Computed values

Q: What does RPBE//r2SCAN+rVV10 give for (dimethylamino)trimethylsilane adsorbed on bare WC(0001), ending in W (0.88 nm² of surface per supercell) (remark: not checked against measurements; a lower, reacted state exists)?
A: The energy change on adsorption of the intact molecule (negative if bound) is 0.58 eV.

Q: What does rev-vdW-DF2//r2SCAN+rVV10 give for a neutral Ga atom on Si's site in 4H-SiC(0001) covered by adsorbed hydrogen (simulation box cross-sectional area: 0.98 nm2) (remark: r2SCAN+rVV10 missed its lab check; a state is metallic, and so sensitive to the k-mesh)?
A: The segregation energy from the fifth atomic layer to the top atomic layer (negative if favourable) is 0.06 eV, the segregation energy from the fifth atomic layer to the third atomic layer (negative if favourable) is 0.03 eV and the segregation energy from the fifth atomic layer to the top atomic layer, with that site's H gone to the gas as ½ H2 (negative if favourable) is -0.79 eV.

Q: What does HSE06 ΔSCF on r2SCAN+rVV10 geometries give for an F atom (in BF2; bonded to B; one of 2 alike) of reacted BF3 (split into CH3BF2 (with CH3 from the slab, with no bond to the surface) and F (on Si)) on amorphous SiO2 with 4.1 Si-CH3 per nm² (coverage 0.69 per nm²) (remark: not checked against measurements; one small patch, and a learned potential made the glass; other products may be lower)?
A: The ΔE<sub>B</sub>(F 1s) relative to B-bonded F in BF<sub>3</sub> gas is -2.96 eV.

Task: estimate the HSE06 on r2SCAN geometries result for an O atom (bonded to 1 In and 2 Ga; 3.10 Å from the defect) at an O vacancy holding one H (charge +1; as H on metal; the missing O was bonded to 3 In and 1 Zn; nearest metals Zn at 2.0 Å, In at 2.0 Å, In at 2.7 Å, In at 3.1 Å and Ga at 3.3 Å) in a-InGaZnO<sub>4</sub> (cooling rate 3 K/ps) (remark: such values missed their lab check; a learned potential made the glass).
Answer: ¹⁷O quadrupolar coupling constant C_Q 4.42 MHz

Task: estimate the r2SCAN+rVV10 result for the reaction Sn (adatom) + Ge (top layer) → Sn (top layer) + Ge (adatom) (an adatom's exchange into the top layer) on clean Si(001)-2×1, with its top layer of Ge (2.36 nm² cell) (remark: its electronic state is in doubt).
Answer: zero-point energy correction to the activation energy -0.02 eV

Task: estimate the r2SCAN+rVV10 result for BF<sub>3</sub> adsorbed on Ru(0001) precovered with 1 ML H in fcc hollows (molecular adsorption, coverage 0.99 nm⁻²).
Answer: net Bader charge of the adsorbate -0.04 e and work function change upon adsorption -0.01 eV

Q: What does rev-vdW-DF2//r2SCAN+rVV10 give for the reaction C2H4(g) → C2H4* (addition to dangling bonds; one C atom bonds to each site) at the two atoms of one dimer (bare Si and bare Si) on bare Si(001)-2×1 surface (slab model with a 2.36 nm² lateral cell) (remark: r2SCAN+rVV10 missed its lab check on barriers)?
A: The barrier height referenced to the adsorbed state is 0.09 eV, the apparent activation energy (TS relative to the separated reactants) is -0.66 eV and the energy barrier of the reverse step is 1.41 eV.

Q: What does ωB97M-V/SMD//B3LYP-D4 with no outer waters give for C<sub>3</sub>H<sub>4</sub>N<sub>2</sub> binding to [Ru(C<sub>3</sub>H<sub>4</sub>N<sub>2</sub>)(H<sub>2</sub>O)<sub>5</sub>]³⁺ in water (giving [Ru(C<sub>3</sub>H<sub>4</sub>N<sub>2</sub>)<sub>2</sub>(H<sub>2</sub>O)<sub>4</sub>]³⁺ + H<sub>2</sub>O) (ligand, in any protonation state: imidazole) (remark: this method missed its lab check; the method's mean absolute error on like measurements is 8.1 log units)?
A: The base-10 logarithm of the binding constant K at 25 °C is 11.2 and the ΔG° of reaction at 25 °C is -64.0 kJ mol⁻¹.

Q: What does HSE06 hybrid DFT give for tetragonal (P42/nmc) ZrO<sub>2</sub> doped with 6.25 at.% Ti (cation basis) (zero stress, one Zr<sub>30</sub>Ti<sub>2</sub>O<sub>64</sub> special quasirandom structure (SQS)) (remark: the same calculation in r2SCAN+rVV10 missed its lab check; the cell is held, and may deform if free)?
A: The average clamped static dielectric constant is 52.4, the minimum principal value of the static relative permittivity tensor at fixed strain is 19.0, the intermediate principal clamped static permittivity ε^S is 65.4 and the maximum principal value of the clamped static dielectric tensor (constant strain) is 72.9.

Task: estimate the r2SCAN-D4//ωB97X-D3(BJ) result for the gas-phase ion-pair formation e⁻ + ZnH(OH) → ZnH⁺ + OH⁻ + e⁻ (remark: not checked against measurements).
Answer: thermochemical threshold at 0 K 10.73 eV

Task: estimate the PBEsol ΔSCF on r2SCAN geometries result for the Si<sub>Zr</sub>–N<sub>O</sub> pair in monoclinic ZrO<sub>2</sub> (P2<sub>1</sub>/c) (charge +3, on the O site with 3 Zr at 2.05 to 2.16 Å, atom: Si with 4 O at 1.71 to 1.80 Å and 1 N at 1.82 Å, part of the defect) (remark: such values missed their lab check; the frozen core may make Si's shifts 10 to 20% too large).
Answer: Si 2p core-level binding energy shift relative to substitutional Si on the Zr site in charge state 0 0.58 eV

Q: What does RPBE give for cubic GaAs (F-43m) (shear plane (111), shear direction [11-2], remaining stresses zero) (remark: not checked against measurements)?
A: The engineering shear strain γ at the ideal shear strength is 31.5 %.